First-principles data

compound & case & functional & remark & result \\
\hline
hafnon (HfSiO4) & (V_O–V_O) defect complex, charge -3, spin 1/2, about C1 symmetry, nucleus: O with 1 Si at 1.62 Å and 2 Hf at 2.09 to 2.26 Å, 2.26 Å from the atom with the most spin & hybrid DFT (HSE06) & - & p-orbital spin population in the atom's PAW sphere 0.015 electrons \\
neutral Ta atom interacting with a second neutral Ta atom in vacuum & lowest electronic state found, head-on collision, by centre-of-mass energy & scalar-relativistic r2SCAN & not checked against measurements; lacks spin-orbit coupling, which matters here & minimum internuclear distance at a collision energy of 1 eV 1.743 Å; minimum internuclear distance at a collision energy of 3 eV 1.689 Å; minimum internuclear distance at a collision energy of 10 eV 1.569 Å; minimum internuclear distance at a collision energy of 30 eV 1.402 Å; minimum internuclear distance at a collision energy of 100 eV 1.180 Å \\
oxidative attack of H2O2 on the Ge–Si bond of the Ge(SiH3)(OH)2–SiH3 cluster model of SiGe in water & 1 further explicit water, etchant at 1 mol/L, multistep oxidation & ωB97M-V/C-PCM//B3LYP-D4 & this method missed its lab check; ωB97M-V's barriers for Ge and SiGe are far above those from measured etch rates & Δ‡G at 25 °C (greatest increase from the reactants or any preceding local minimum) 97.6 kJ/mol; per-bond log10 TST rate (rate in s⁻¹) for 1 M etchant at T = 25 °C -4.3 \\
gaseous AlMe(NH3) & name: ammine(methyl)aluminium & ωB97M-V without VV10//ωB97X-D3(BJ) & - & dipole moment 4.62 D \\
gaseous (hexafluoroacetylacetonato)(vinyltrimethylsilane)copper (Cu(hfac)(vtms)) & C atom (bonded to 2 H, C and Cu), isolated molecule & HSE06 ΔSCF on r2SCAN+rVV10 geometries & its lab check passed, but lacked some of these elements & C 1s core ionization energy (vacuum-level reference, calibrated using one measured peak) 290.79 eV; EB(C 1s) − EB(C 1s of C bonded to 4 H in gas-phase CH4) -0.05 eV \\
Ti- and O-deficient SrTiO3 perovskite (1 V_Ti and 2 V_O in 4 formula units) & lowest arrangement found, stress-free, space group P1, pseudocubic axes a ≤ b ≤ c & DFT (PBEsol) & not checked against measurements; functionals disagree on whether it's polar; omits the quantum motion that keeps real SrTiO3 non-polar; includes local shifts around the defects & mean Ti polar displacement along the a axis 0.124 Å; mean Ti polar displacement ⟨ub⟩ 0.047 Å; mean polar displacement Δ_Ti along c 0.039 Å \\
the reaction Ru(PhEt)(chd)(g) → Ru(s) + 5/6 cyclo[C(CHCH2)CHCHCHCHCH](g) + C6H6(g) + 4/3 CH4(g) & PhEt: ethylbenzene, chd: 1,3-cyclohexadiene & r2SCAN+rVV10//rev-vdW-DF2 & this method missed its lab check, putting depositions too far uphill & electronic energy of reaction -0.96 eV; ΔG at 200 °C with each gas at 1 bar -2.77 eV; ΔG at 300 °C with each gas at 1 bar -3.12 eV; ΔG at 400 °C with each gas at 1 bar -3.46 eV \\
amorphous InGaZnO4 & O atom (bonded to 2 In and 2 Zn; 4.00 Å from the defect) at interstitial H (charge +1; as a hydroxyl; nearest metals Ga at 2.5 Å, Zn at 2.5 Å, Zn at 2.5 Å, Zn at 2.6 Å and Ga at 3.0 Å) & HSE06 on r2SCAN geometries & such values missed their lab check; a learned potential made the glass; the sign means little, as η is near 1 & NQCC C_Q for ¹⁷O -2.36 MHz \\
otherwise clean Si(001)-2×1, with one Ga atom as the first atom's partner in its dimer & reaction Cl* + H* → HCl(g) (recombinative desorption) at neighbouring atoms of two dimers in one row (Si-Cl and Si-H), 2.36 nm² cell & transition-state theory on HSE06-D3(BJ)//r2SCAN+rVV10 & r2SCAN+rVV10 missed its lab check on barriers; the products lie above the transition state & common logarithm of the reaction rate constant over the barrier (s⁻¹) at T = 400 °C -6.3; common logarithm of the reaction rate constant over the barrier (s⁻¹) at T = 600 °C -1.8; common logarithm of the reaction rate constant over the barrier (s⁻¹) at T = 800 °C 1.1; common logarithm of the reaction rate constant over the barrier (s⁻¹) at T = 1000 °C 3.1 \\
gaseous SnMe3Cl & name: chlorotrimethyltin & binary-encounter-Bethe (BEB) theory on Hartree-Fock orbitals with an ωB97M-V threshold & not checked against measurements & total EI cross section (10 eV) 0.00121 Å²; total EI cross section (12 eV) 0.608 Å²; total EI cross section (15 eV) 2.26 Å²; total EI cross section (20 eV) 6.17 Å²; total EI cross section (30 eV) 11.4 Å²; total EI cross section (50 eV) 15.4 Å² \\
gas-phase dissociative ionization e⁻ + SiMe2F(NHSiMe3) → SiMe2F⁺ + NHSiMe3 + 2 e⁻ & - & B2GP-PLYP-D3(BJ)//ωB97X-D3(BJ) & not checked against measurements & reaction threshold energy from thermochemistry at 0 K 11.86 eV \\
substrate-free HfO2 film with a thickness of 6 cation layers, cut parallel to the (110) plane of the polar Pca21 crystal & polar axis c, bare & r2SCAN+rVV10 & not checked against measurements & mean bond distance from surface O to its 2 nearest-neighbor cations 2.00 Å; Bader partial charge averaged over surface oxygen atoms bridging 2 cations -1.26 e; mean bond distance from surface O to its 3 nearest-neighbor cations 2.10 Å; Bader partial charge averaged over surface oxygen atoms bridging 3 cations -1.31 e \\
amorphous Al2O3 surface bearing 7.2 OH groups per nm² & reaction O-H* + Zr(NMe2)4 → O-Zr(NMe2)3* + HNMe2 (Zr(NMe2)4 = tetrakis(dimethylamido)zirconium), 1.11 nm² cell & optB88-vdW//r2SCAN+rVV10 & r2SCAN+rVV10 missed its lab check on barriers; crowded by its periodic images; includes a surface proton's move; one patch of a glass that a learned potential made; the slab has a lower form & surface reaction barrier starting from the adsorbed state 0.21 eV \\
amorphous SiO2 with one OH group to six Si (modelled as Si36O75H6) & reaction Si-OH + H2O → Si-OH + H2O of one molecule with one Si-OH bond, at one 1.62 Å bond picked as typical, with the attacked Si bonded to 4 O, and the leaving O to 1 H and 1 Si at an angle of 118° to the bond & PBE0-D3(BJ) on r2SCAN+rVV10 geometries & barely checked against measurements; the glass is a bond-switching model; probably about 0.2 eV too low, to judge by coupled cluster on molecules; the highest of 2 saddles & relative TS energy ΔETS (w.r.t. the gas-phase reactant and guest-free glass) 1.00 eV; Ea (from the molecule's lowest state next to the bond) 1.46 eV \\
the reaction Ni(CH3C(O)CHC(CH2)O)* → Ni* + CH3C(O)CHC(CH2)O* on Ni(111) & - & r2SCAN+rVV10//rev-vdW-DF2 & this method puts whole depositions too far uphill & energy of reaction with all species adsorbed separately 0.60 eV \\
gaseous WF6(SMe2) & name: (dimethyl sulfide)hexafluorotungsten & PBE0-D3(BJ)//ωB97X-D3(BJ) & not checked against measurements; lacks the spin-orbit correction & VDE (fragmented anion, loosely held together) 3.66 eV \\
GaAs(100)-(2×2), ending in As dimers with one H each & etch step *AsH + HCl(g) → Cl (on 2 Ga) + *AsH-H (HCl splitting its H-Cl bond), 1.28 nm² cell & transition-state theory on RPBE//r2SCAN+rVV10 & not checked against measurements & log10 of the rate in s⁻¹ at which a free site reacts over the barrier with the gas at 1 Torr, 25 °C -12.5; log10 of the rate in s⁻¹ at which a free site reacts over the barrier with the gas at 1 Torr, 250 °C -5.8; log10 of the rate in s⁻¹ at which a free site reacts over the barrier with the gas at 1 Torr, 600 °C -2.1 \\
a-InGaZnO (In:Ga:Zn = 2:1:2) & In atom (with a share of the trapped electrons; neighbours O at 2.11, 2.14, 2.18, 2.22 and 2.43 Å; nearest metal In at 2.79 Å; 3.56 Å from the defect) at an O vacancy holding one H (charge -1; as H on metal; the missing O was bonded to 1 In, 1 Ga and 1 Zn; nearest metals Ga at 1.9 Å, Zn at 1.9 Å, In at 2.2 Å, In at 3.5 Å and Ga at 3.5 Å) & HSE06 on r2SCAN geometries & such values missed their lab check, which had only other elements; a learned potential made the glass; it may ionize in a larger cell; metals trap two of the electrons, and in HSE06 such forms are almost never as stable as charge +1 & ¹¹⁵In C_Q -173 MHz; EFG tensor asymmetry 0.78 \\
a-InGaZnO (In:Ga:Zn = 4:2:3) & O atom (bonded to 2 In and 1 Zn at 1.80 to 2.14 Å), defect-free, quenched sample 1 & r2SCAN with semicore states & such values missed their lab check; a learned potential made the glass & NQCC C_Q for ¹⁷O 5.70 MHz \\
bond scission of adsorbed CH2NH2 that gives CHNH2* and H* on cobalt (0001) & - & harmonic transition-state theory on optB88-vdW//rev-vdW-DF2 & the same calculation in rev-vdW-DF2 missed its lab check on barriers & log₁₀ of the forward rate constant kf (s⁻¹) at 200 °C 7.7; log₁₀ of the forward rate constant kf (s⁻¹) at 300 °C 8.5; log₁₀ of the forward rate constant kf (s⁻¹) at 400 °C 9.2; common logarithm of the rate constant of the back reaction in s⁻¹ per site, at 300 °C and unit coverages 8.1 \\
amorphous SiO2 bearing 4.1 OH groups per square nanometer & C atom (in a molecule with no bond to the surface; bonded to H and 2 C; one of 4 alike) of intact adsorbed benzotriazole, coverage 0.69 per nm² & PBEsol ΔSCF on r2SCAN+rVV10 geometries & not checked against measurements; one small patch, and a learned potential made the glass; the surface is metastable, as it has a lower form & core-level C 1s binding-energy shift (relative to C bonded to H and 2 C in gaseous benzotriazole, 1.38 and 1.41 Å from its heavy neighbours) -0.63 eV \\
asymmetric 35.4° grain boundary (1 -4 1)/(-11 -4 5) (Σ27) in CsCl-type NiAl & - & r2SCAN + Landauer transport & this method missed its lab check on pure metals' clean boundaries & RA product 0.696 fΩ m²; mean probability of electron backscattering into the (1 -4 1) grain for incidence from that grain 40.7 %; mean probability of electron backscattering into the (-11 -4 5) grain for incidence from that grain 42.2 %; conductance per area from the Landauer formula 0.5951 ×10¹⁵ S/m² \\
H-covered AlN(10-10) at a coverage of 13.0 H atoms/nm², starting from the clean surface & reaction H(g) → H(surface), 0.93 nm² cell & HSE06//r2SCAN+rVV10 & not checked against measurements & integral reaction energy at this coverage, averaged from zero coverage -3.11 eV \\
zincblende InSb & Ge_Sb defect & hybrid DFT (HSE06) & this method missed its lab check & highest stable charge state 0.00 e; lower end of the stable charge-state range -1 e \\
O vacancy with added S near the amorphous Al2O3/amorphous InGaZnO4 interface & 0.4 Å into the amorphous Al2O3 from interface 2 & TASK & one site in one model; the glass itself may hold the carrier; includes a wider rearrangement of the stack; the same calculation in HSE06 missed its lab check & +2/0 CTL referenced to the VBM of amorphous InGaZnO4 1.70 eV \\
interstitial O in non-crystalline Ga-Zn oxide of metal ratio Ga:Zn = 5:1 & at a site where it rests at charge 0 as a peroxide ion, with O bonded to Ga at 1.84 Å, and O bonded to Ga at 1.87 Å, Ga at 1.93 Å & HSE06 (relaxed in HSE06) & a learned potential made the glass; not checked against measurements, and a related check on crystals missed; the RPA puts such levels lower in energy; one site in one model & charge-state transition level (0/2−) under the CBM 1.68 eV \\
gas-phase dissociation Ta(NtBu)F → Ta(NtBu) + F & - & ωB97M-V//ωB97X-D3(BJ) & not checked against measurements; spin-contaminated & bond dissociation energy (BDE) at 0 K 6.14 eV \\
Rh(111) with 4.0 F/nm² on the terrace & etch step *RhF3 + *F → RhF4(g) (the Rh is an adatom, and takes F from the terrace), 0.99 nm² cell & RPBE//r2SCAN+rVV10 & not checked against measurements; its electronic state is in doubt; r2SCAN+rVV10's magnetism here may be an artefact & ΔE to the adsorbed final state, prior to desorption 0.00 eV; reaction energy to the adsorbed product in its lowest form found -0.11 eV \\
carbon-doped oxide (SiCOH) with one CH3 for every three Si (amorphous Si30C10O55H30 model) & one He atom, at one cell's lowest site, centred 2.77 Å from the nearest atom of the undisturbed glass, closest contact He to H 2.79 Å & r2SCAN+rVV10 & not checked against measurements; the glass is a bond-switching model & solution energy (relative to the free gas, negative if bound) -0.03 eV; ZPE correction to the solution energy 0.01 eV \\
a-InGaZnO (In:Ga:Zn = 4:1:1) & O atom (bonded to 2 In, 1 Ga and 1 Zn; 2.78 Å from the defect) at an O vacancy holding one H (charge -1; as H on metal; the missing O was bonded to 2 In and 2 Ga; nearest metals Ga at 1.8 Å, Ga at 2.2 Å, In at 2.3 Å, In at 2.3 Å and Ga at 3.4 Å) & DFT (r2SCAN) & not checked against measurements; a learned potential made the glass; the structure isn't a minimum in HSE06; it may ionize in a larger cell; metals trap two of the electrons, and in HSE06 such forms are almost never as stable as charge +1; without the cell's charged background, about 0.2 eV higher per unit of positive charge; with the core hole its sign may differ & O 1s binding energy shift without final-state effects, relative to the O average in the defect-free film 0.21 eV; O 1s binding energy shift in the initial-state approximation, relative to the same atom without the defect 0.04 eV \\
gas-phase reaction Sn(NMe2)4 + H2O → Sn(NMe2)3(OH) + HNMe2 & - & transition-state theory on ωB97M-V//PBE0-D3(BJ) & not checked against measurements; the reactants first form a complex; the barrier from the reactants' complex may be much higher & common logarithm of the pseudo-unimolecular rate constant in s⁻¹ at 200 °C with the co-reactant at 100 Pa 2.7; common logarithm of the pseudo-unimolecular rate constant in s⁻¹ at 300 °C with the co-reactant at 100 Pa 2.7; common logarithm of the pseudo-unimolecular rate constant in s⁻¹ at 400 °C with the co-reactant at 100 Pa 2.8 \\
β-Si3N4(0001) with surface group densities of 6.0 nm⁻² for NH2 and 6.0 nm⁻² for NH & etch step (*N)2(*NH)Si(OH) + HCOOH(g) → (*N)(*NH)Si(OCHO)(OH) + *NH (HCOOH breaking the Si-N back bond (to *N)), 1.50 nm² cell & transition-state theory on r2SCAN+rVV10 & this method missed its lab check on barriers; a higher saddle may lie on the way & log base 10 of the number of barrier crossings per second per open site from the gas at 250 °C and 1 Torr -9.9; log base 10 of the number of barrier crossings per second per open site from the gas at 600 °C and 1 Torr -5.4; log10 of the rate constant in s⁻¹ for reaction from the adsorbed state at 25 °C -18.6; log10 of the rate constant in s⁻¹ for reaction from the adsorbed state at 250 °C -5.3; log10 of the rate constant in s⁻¹ for reaction from the adsorbed state at 600 °C 1.7 \\